DFT results

Ca₆Zn₅Ga (C2/m), Mg_Zn (site 2 of 3), 1 out of 15 by PBEsol => near-Fermi-level density of states (DOS, window half-width ≈ 0.4 eV) 0.618 states/eV per atom
ordered Hf₀.₂₅Zr₀.₂₅Ti₀.₅N (P4mm), Pb_Ti (site 2 of 2), 1 out of 8 by TM => near-Fermi-level density of states (DOS, window half-width ≈ 0.4 eV) 0.359 states/eV per atom
Ti₈ZnSb₂ (P1̄) by PBEsol (remark: doubtful: it relaxed to a cell whose proportions differ from the given one's by over 8%) => near-Fermi-level density of states (DOS, window half-width ≈ 0.4 eV) 1.139 states/eV per atom
Sn₂Si₆C₇Ge (Cm) by WC => near-Fermi-level density of states (DOS, window half-width ≈ 0.4 eV) 0.073 states/eV per atom
TaRuCoPt (Pmmm), Ni substituting for Co, 1 in 8 by PBEsol => near-Fermi-level density of states (DOS, window half-width ≈ 0.4 eV) 0.762 states/eV per atom
ScHfPt₆ (P4/mmm), neutral Vac_Pt (next to 2 Hf, 8 Pt and 2 Sc), 32-atom simulation cell by PBEsol => near-Fermi-level density of states (DOS, window half-width ≈ 0.4 eV) 0.405 states/eV per atom
gamma-MoC (P-6m2), Pt substituting for Mo, 1 in 18 by PBEsol => near-Fermi-level density of states (DOS, window half-width ≈ 0.4 eV) 0.268 states/eV per atom
Ni₃Sb (Pm3̄n), Bi_Sb, 1 out of 8 by AM05 => near-Fermi-level density of states (DOS, window half-width ≈ 0.4 eV) 1.182 states/eV per atom
Ti₄AuZn (P4/mmm) by PBEsol => near-Fermi-level density of states (DOS, window half-width ≈ 0.4 eV) 0.781 states/eV per atom
RuPt₂NiAl₄ (I4/mmm), neutral Ru_Al, 32-atom simulation cell by r2SCAN+rVV10 => near-Fermi-level density of states (DOS, window half-width ≈ 0.4 eV) 0.352 states/eV per atom
Ta4Mo5 (I4/mmm), Nb substituting for Ta, 1 in 12 by PBEsol => near-Fermi-level density of states (DOS, window half-width ≈ 0.4 eV) 0.668 states/eV per atom
SrPd₂Zn (C2/m), neutral Znᵢ, 36-atom simulation cell by PBEsol => near-Fermi-level density of states (DOS, window half-width ≈ 0.4 eV) 0.339 states/eV per atom
BaSr₂Mg (C2/m) by HISS => near-Fermi-level density of states (DOS, window half-width ≈ 0.4 eV) 0.960 states/eV per atom
Y₃Ir₂Ga₉ (C2/m) by HSE12 => near-Fermi-level density of states (DOS, window half-width ≈ 0.4 eV) 0.183 states/eV per atom
MgScAu₂ (Fm3̄m) by r2SCAN => near-Fermi-level density of states (DOS, window half-width ≈ 0.4 eV) 0.493 states/eV per atom
NiMoAlB2 (C2/m) by PBEsol => near-Fermi-level density of states (DOS, window half-width ≈ 0.4 eV) 0.375 states/eV per atom
Y₆As₂PS₃ (P1̄) by r2SCAN => near-Fermi-level density of states (DOS, window half-width ≈ 0.4 eV) 0.300 states/eV per atom
Ti₃Pt₂PdZn₂Al (Amm2), neutral Pt_Zn, 27-atom simulation cell by r2SCAN+SOC => near-Fermi-level density of states (DOS, window half-width ≈ 0.4 eV) 0.662 states/eV per atom
Zr₂VNi₃ (R3̄m) by MS1 => near-Fermi-level density of states (DOS, window half-width ≈ 0.4 eV) 1.157 states/eV per atom
ZrCoSi (Pnma), Al_Si, 1 out of 8 by PBEsol => near-Fermi-level density of states (DOS, window half-width ≈ 0.4 eV) 0.711 states/eV per atom
ScZnIn₂ (Cmcm), neutral Hᵢ, 32-atom simulation cell by r2SCAN => near-Fermi-level density of states (DOS, window half-width ≈ 0.4 eV) 0.389 states/eV per atom
ZrTa3C4 (I4/mmm) by rVV10 => near-Fermi-level density of states (DOS, window half-width ≈ 0.4 eV) 0.300 states/eV per atom
Nb₆RhNi (Pm3̄), neutral Ni_Rh, 32-atom simulation cell by v2-sregTM => near-Fermi-level density of states (DOS, window half-width ≈ 0.4 eV) 1.030 states/eV per atom
D019 MoIr₃ by PBEsol+SOC => near-Fermi-level density of states (DOS, window half-width ≈ 0.4 eV) 0.645 states/eV per atom